Calculated properties

compound	case	theory	remark	ΔEa,app (covered − clean), with gas-phase reference states [eV]
the reaction Ru(hfac)2(CO)2* + H* → Ru(hfac)(CO)2* + Hhfac* on Ru(0001) precovered with 5.0 H per nm²	1.59 nm² cell, Hhfac: hexafluoroacetylacetone (enol), hfac: hexafluoroacetylacetonate	rev-vdW-DF2	this method missed its lab check on clean surfaces' barriers; the layer rearranges into a higher form than its reference, and a lower one may exist; the search may have missed a lower arrangement of the layer; DFT didn't follow the whole path; the clean surface's cell may differ in width; the clean surface's value is doubtful	-0.48